Calculations on GaNiLu in P-6m2, No. 187 (on the lattice of LaNiGa) with r2SCAN meta-GGA yield a N(E) within ~0.2 eV of EF of 0.768 states/eV per atom, a mean Fermi velocity ⟨vF⟩ of 5.304 10⁵ m/s and a largest local magnetic moment (spin contribution) of 0.000 Bohr magnetons.

Calculations on TaTiGe2 in Pmmm, No. 47 with AM05 yield a N(E) within ~0.2 eV of EF of 0.557 states/eV per atom and a mean Fermi velocity ⟨vF⟩ of 5.033 10⁵ m/s.

With LDA+SOC, we obtain for trigonal barium silicide (-1.6% uniaxial strain along [11-20]) a N(E) within ~0.2 eV of EF of 0.326 states/eV per atom and a mean Fermi velocity ⟨vF⟩ of 5.797 10⁵ m/s.

Calculations on CuAg2SbSe4 in I-42m, No. 121 (on the lattice of Ag2CuSbS4) with GGA-PBEsol yield a N(E) within ~0.2 eV of EF of 0.224 states/eV per atom.